Computed values

r2SCAN+rVV10 predicts that KCeNpS4 [Imma] has a formation energy per atom of -1.94 eV/atom.

DFT (r2SCAN) gives Ce2TiPdAs2O2 [P-4m2] a formation energy per atom of -2.24 eV/atom.